DFT results

Task: estimate the HSE06 result for interstitial Ar in FeSi-type RuSi [P213] (remark: this charge state isn't settled).
Answer: d_NN(Ar–Ru) at q = -1 2.16 Å and d_NN(Ar–Ru) at q = -2 2.17 Å